Simulation summary

r2SCAN+rVV10 gives the reaction Ru(chd)(CO)3 → Ru(chd)(CO)2* + CO* (Ru(chd)(CO)3 = tricarbonyl(1,3-cyclohexadiene)ruthenium) at a full inhibitor layer of pyridine (bound by pyridine → pyridine*; 2.5 per nm²), less one molecule per cell, on bare Ru(0001) slab (1.57 nm² cell) (remark: not checked against measurements; from a constrained structure, not a true saddle; other bonds change too) a transition-state energy (relative to the separated reactants) of -4.04 eV and a shift of the transition-state energy by the inhibitor (inhibited less uninhibited surface, each at its best site) of 0.02 eV. RPBE//rev-vdW-DF2 gives HfCl4 (space group P2/c) (remark: not checked against measurements; has imaginary modes) a formation energy of -1.8 eV per atom. Measurements on it find a formation enthalpy of -991.9 kJ/mol (298 K). r2SCAN+rVV10//rev-vdW-DF2 gives the dissociation of adsorbed CHCCHO into adsorbed CHCCO and H on Cu(111) (remark: the same calculation in rev-vdW-DF2 missed its lab check) an activation barrier from the adsorbed reactant of 1.28 eV and an energy of the transition state relative to the gas-phase reactant of -1.04 eV. DD-RSH-CAM predicts that C_Hf in ferroelectric orthorhombic HfO2 (remark: a charge may not be stable) has a transition level above valence band (+1/0) of 1.72 eV, a transition level below conduction band (+1/0) of 5.38 eV, a transition level above valence band (-2/-3) of 5.84 eV, a transition level below conduction band (-2/-3) of 1.27 eV, a transition level above valence band (-3/-4) of 5.87 eV and a transition level below conduction band (-3/-4) of 1.23 eV. ωB97M-V//ωB97X-D3(BJ) predicts that gaseous ZnMe(hmds) (name: (bis(trimethylsilyl)amido)(methyl)zinc) has a change in the cation's energy on relaxing from the neutral's geometry of -0.47 eV. RPBE-D3//r2SCAN+rVV10 predicts that amorphous Al2O3 bearing 7.2 OH per nm², with adsorbed TiCl4 (coverage 0.90 per nm², intact) (remark: not checked against measurements; one small patch, and a learned potential made the glass; the surface is metastable, as it has a lower form) has an adsorption energy (negative if bound) of -1.27 eV. PBE0-D3(BJ) on r2SCAN+rVV10 geometries predicts that the reaction Si-O + NH3 → Si-NH2 + H-O of one molecule with one Si-O bond in amorphous SiO2 of ordinary density, built by bond switching (at one 1.62 Å bond picked as typical, with the attacked Si bonded to 4 O, and the leaving O to 2 Si at an angle of 157° to the bond) (remark: the glass is a bond-switching model) has a computed gap of the cell at Γ (before the molecule comes) of 8.31 eV, a computed gap of the cell at Γ (with the molecule beside it, before it reacts) of 6.76 eV, a computed gap of the cell at Γ (at the transition state) of 7.00 eV and a computed gap of the cell at Γ (in the product) of 6.80 eV. r2SCAN+rVV10 predicts that a suspended 5-cation-layer-thick TiO2 membrane cut parallel to the (001) plane of anatase (I41/amd) (bare) (remark: not checked against measurements) has a surface energy (mean of both faces) of 1.4 J/m² and a magnitude of the difference between its faces' vacuum levels of 0.00 eV. unimolecular rate theory on ωB97M-V//PBE0-D3(BJ) gives gaseous Al(hfac)I2 (10 Pa in 100 Pa of N2, hfac: hexafluoroacetylacetonate) (remark: this method missed its lab check on main-group rates) a log10 of an upper bound on the total one-step unimolecular decomposition rate in s⁻¹ (100 °C) of -20.9, a log10 of an upper bound on the total one-step unimolecular decomposition rate in s⁻¹ (200 °C) of -12.9, a log10 of an upper bound on the total one-step unimolecular decomposition rate in s⁻¹ (300 °C) of -7.8, a log10 of an upper bound on the total one-step unimolecular decomposition rate in s⁻¹ (400 °C) of -4.1 and a temperature at which an upper bound on the total one-step unimolecular decomposition rate reaches 0.01 s⁻¹ of 475 °C. optB88-vdW//rev-vdW-DF2 predicts that the dissociation of adsorbed C2H4 into adsorbed CH2CH and H on Mo(111) (remark: not checked against measurements) has a reaction energy (each species adsorbed separately) of -0.08 eV. r2SCAN+rVV10//rev-vdW-DF2 gives the reaction Ni(Cp)* → Ni(cyclo[CCHCHCHCH])* + H* on Ni-terminated δ-Ni2Si(100) (axes b < a < c) (remark: the same calculation in rev-vdW-DF2 missed its lab check) an activation barrier from the adsorbed reactant of 0.74 eV. RPBE//r2SCAN+rVV10 predicts that the reaction O-H* + AlMe2Cl → O-AlMeCl* + CH4 (first ligand exchange) on hydroxylated monoclinic ZrO2(-111) surface with a bridging OH density of 4.5 nm⁻² (1.33 nm² cell) (remark: r2SCAN+rVV10 missed its lab check on barriers; a lower path may exist) has an activation barrier (from the adsorbed state) of 0.58 eV, a transition-state energy (relative to the separated reactants) of -0.37 eV and a reverse barrier (from the adsorbed products) of 2.03 eV. ωB97M-V//r2SCAN+rVV10 gives the etch step *Zn + *OH + HF(g) + H2O(g) → *Zn-F + H2O(g) + H2O(g) (HF turning OH into H2O, with H2O as the proton's relay, with its F going to Zn) on amorphous InGaZnO4 with an OH coverage of 6.9 nm⁻² (1.16 nm² cell) (remark: not checked against measurements; a better way to the gas may need less; one patch of a glass that a learned potential made; the surface is metastable, as it has a lower form) a desorption energy of both gaseous products of 2.24 eV. HSE06 hybrid DFT predicts that Lu-doped wurtzite AlN with Lu on 33.3% of cation sites (stress-free, one quasi-random Al32Lu16N48 cell) (remark: this method missed its lab check) has a computed band gap (counting any defect levels) of 4.2 eV. DD-RSH-CAM gives H_i in α-Si3N4 (remark: a lower state may be missing; this method missed its lab check) a highest stable charge of 1 e and a lowest stable charge of -1 e. r2SCAN+rVV10 predicts that initially unpassivated, dimerized silicon (100) in the buckled p(2×2) structure, after taking up 5.1 HF per nm² by adsorption (1.18 nm² cell) (remark: a rebuilt layer, which a real surface needn't reach; this method missed its lab check on level shifts) has a shift of the vacuum level from the unmodified surface (against the potential deep in the slab) of 0.23 eV.